Calculated properties

Formula & Space group & Method & Atomic volume [Å³/atom] \\
\hline
Ti$_{2}$WC$_{2}$Si & P3m1 & HSE03 & 11.8 \\